- ZrHg$_2$CaS$_4$ [#7]: PBEsol average distance from the Hg site to its 5 nearest neighbors 2.826 Å